- intermetallic MnAl in No. 221, +1.6% biaxial strain in (110), no Poisson relaxation: hybrid DFT (HSE06) wavenumber of the lowest-lying optical phonon at the Brillouin zone centre (negative if imaginary) 260.8 cm⁻¹
- perovskite GdScO₃, ε_[001] = -2%, uniaxial: hybrid DFT (HSE06) wavenumber of the lowest-lying optical phonon at the Brillouin zone centre (negative if imaginary) 86.92 cm⁻¹
- intermetallic TaPt₂ in No. 71: hybrid DFT (HSE06) wavenumber of the lowest-lying optical phonon at the Brillouin zone centre (negative if imaginary) 110.1 cm⁻¹
- intermetallic Hf₃Mn₂Pd in No. 123: hybrid DFT (HSE06) wavenumber of the lowest-lying optical phonon at the Brillouin zone centre (negative if imaginary) 72.92 cm⁻¹
- BaScAu2Ga2 in P-3m1: DFT (PBEsol) wavenumber of the lowest-lying optical phonon at the Brillouin zone centre (negative if imaginary) 57.35 cm⁻¹
- InN (indium nitride) in No. 216, -1.5% biaxial strain parallel to (110): vdW-DF3-opt1 wavenumber of the lowest-lying optical phonon at the Brillouin zone centre (negative if imaginary) 456.7 cm⁻¹
- α-NbPd₃, +5.4% [110]/[001] shear strain: WC wavenumber of the lowest-lying optical phonon at the Brillouin zone centre (negative if imaginary) 139.3 cm⁻¹
- Ga₂AlP₂As in No. 156: PET-MAD-S 1.6 (machine-learned potential) wavenumber of the lowest-lying optical phonon at the Brillouin zone centre (negative if imaginary) 69.36 cm⁻¹
- intermetallic NiAl₃ in No. 12, ε_[100] = +2%, uniaxial: DFT (r2SCAN) wavenumber of the lowest-lying optical phonon at the Brillouin zone centre (negative if imaginary) 93.14 cm⁻¹
- LiYTe₂ (lithium yttrium telluride) in No. 123: DFT (PBEsol) wavenumber of the lowest-lying optical phonon at the Brillouin zone centre (negative if imaginary) 29.54 cm⁻¹
- HfZr3Ni2 in P4mm: PET-OMat-S (machine-learned potential) wavenumber of the lowest-lying optical phonon at the Brillouin zone centre (negative if imaginary) 53.80 cm⁻¹
- Sn₃Ge₂C in No. 119: SevenNet-0 (machine-learned potential) (remark: doubtful: it relaxed to a cell whose proportions differ from the given one's by over 8%) wavenumber of the lowest-lying optical phonon at the Brillouin zone centre (negative if imaginary) 39.44 cm⁻¹
- NiAs-type ScTe in No. 194: DFT (PBEsol) wavenumber of the lowest-lying optical phonon at the Brillouin zone centre (negative if imaginary) 120.0 cm⁻¹
- InAlPSb in No. 160, lattice parameters set to InGaPSb values: DFT (r2SCAN) wavenumber of the lowest-lying optical phonon at the Brillouin zone centre (negative if imaginary) 32.94 cm⁻¹
- Ba2C3 in Pnnm: DFT (PBEsol) wavenumber of the lowest-lying optical phonon at the Brillouin zone centre (negative if imaginary) 59.83 cm⁻¹
- Nb₃B₄ (niobium boride) in No. 71, -1.6% biaxial strain parallel to (100): DFT (PBEsol) wavenumber of the lowest-lying optical phonon at the Brillouin zone centre (negative if imaginary) 202.1 cm⁻¹